Calculated properties

Calculations on a (11-20)-oriented hexagonal ZrWN2 surface (P-6m2, hexagonal) (5.5-Å-thick slab) with DFT-PBE yield an electronic density of states near the Fermi level (within about 0.2 eV) of 0.215 states/eV per atom.
Calculations on a (110)-oriented cubic Fe surface (Fm-3m, cubic) (3.6-Å-thick slab) with DFT (LDA) (remark: doubtful: it includes the strain energy of another functional's geometry) yield an E_surf of 3.84 J/m². When Fe (phase not stated) is measured, the mean surface energy is 2.1 J/m² (generally measured just below melting point).
Calculations on a neutral Lu vacancy in CsLuS2 (P63/mmc) (32-atom cell) with PBE+D3(BJ) (remark: doubtful) yield a total spin magnetic moment of the cell of 2.998 μB and a maximum local spin moment of 0.500 μB.
Calculations on the (110) surface of AgCuNiSn (F-43m) (6.7 Å film) with DFT-PBE yield a mean distance to the closest neighbouring atom of 2.649 Å, a film thickness measured between the outermost atomic centers of 4.768 Å and a smallest interatomic separation of 2.572 Å.
Calculations on a neutral Hf-on-Ti antisite in HfTiC2 (R-3m) (28-atom cell) with DFT-r2SCAN yield an electronic density of states near the Fermi level (within about 0.4 eV) of 0.136 states/eV per atom.
With DFT-PBE, we obtain for monoclinic AlInPAs (Pm, monoclinic) a mean interatomic distance between indium and its 4 nearest neighbouring atoms of 2.606 Å and a mean interatomic distance between aluminum and its 4 nearest neighbouring atoms of 2.453 Å.
With PBE+D3(BJ), we obtain for a neutral tungsten monovacancy (site 3 of 4) in trigonal W4Se7Te (P3m1, trigonal) (supercell of 36 atoms) an average displacement of first-nearest-neighbor atoms away from the defect site of -0.005 Å and a largest host-atom relaxation distance of 0.037 Å.
Calculations on monoclinic Zn2InAl3O8 (Cm, monoclinic) with DFT-r2SCAN (remark: doubtful: it includes the strain energy of another functional's geometry) yield a formation energy per atom of -2.50 eV atom⁻¹.
With DFT-PBEsol, we obtain for a (100)-oriented monoclinic NiCu surface (C2/m, monoclinic) (16.2-Å-thick slab) a magnetization M of 0.11 Bohr magnetons per atom.
With DFT-PBEsol, we obtain for orthorhombic Ba3SrBiSb (Imm2, orthorhombic) a formation energy per atom of -0.85 eV atom⁻¹.
With DFT-PBEsol, we obtain for a neutral cobalt monovacancy in tetragonal Fe6CoPt (P4/mmm, tetragonal) (supercell of 32 atoms) an electronic density of states near the Fermi level (within about 0.4 eV) of 0.799 states/eV per atom, a spin polarisation near the Fermi level of -32.81 %, a total spin magnetic moment of the cell of 70.71 μB and a maximum local spin moment of 2.753 μB.
Calculations on Mo4Re (C2/m) with MACE-MPA-0 (machine-learned potential) yield a bulk elastic modulus of 309 GPa.